Boltzmann equation in r2SCAN+rVV10 run on AlGa3Au3CuTe8 (P-4, #81), temperature: 300 finished: average κL at 300 K (BTE, r2SCAN) = 0.45 W/(m K), lattice thermal conductivity along the least conductive direction at 300 K (BTE, r2SCAN) = 0.42 W/(m K), ratio of maximum to minimum directional lattice thermal conductivity at 300 K from the Boltzmann transport equation with the r2SCAN functional = 1.12, average phonon linewidth-to-frequency ratio at 300 K from the Boltzmann transport equation with r2SCAN = 5.70 %